DFT results

compound, space group, system, method, calculated band gap [eV]
InTeI, -, "isolated sheet, ε = +3% along the shortest lattice translation, zero transverse strain", HSE06@PBE, 2.6
SiP2O7, P63/m, -, PBEsol+D3, 5.8
AlBN2, P3m1, +1% biaxial strain in the (0001) plane, GW (G₀W₀@PBE), 5.7
BaAg2ZrTe4, Cmm2, -0.5% [010] uniaxial strain, r²SCAN, 1.5
K4BiNbCl12, R-3m, -, r²SCAN, 0.8
In2Al4AsPSb4, P3m1, -, RPBE, 0.0
brownmillerite-type Sr2In2O5, -, -, HSE, 2.2
Cd3SiGe2N6, C2/m, -, HSE06@PBE, 1.5